r2SCAN meta-GGA run on CrZnSbTe (R3m, #160) finished: ΔH_f = -0.15 eV/atom